First-principles data

| crystal | space group | case | functional | remark | result | experiment |
|---|---|---|---|---|---|---|
| RuCoSi | No. 189 | substitutional Ni impurity at the Ru site, 11.1% Ni doping | PBEsol | doubtful | total magnetization of the cell 11.51 Bohr magnetons | - |
| LaMnSi | No. 129 | - | PBE | - | magnetization M 0.62 μ_B/atom | saturation moment per atom 0.08 μB (PbFCl type) |
| SrPd₂As₂ | No. 129 | (100) facet, slab thickness = 8.8 Å | PBEsol | - | electronic density of states near the Fermi level (within about 0.2 eV) 0.507 states/eV per atom | - |
| Al₄AsSb₃ | No. 8 | neutral As vacancy, 32-atom host supercell | PBEsol | - | average outward breathing displacement of the defect's nearest neighbours -0.202 Å; largest host-atom relaxation distance 0.870 Å | - |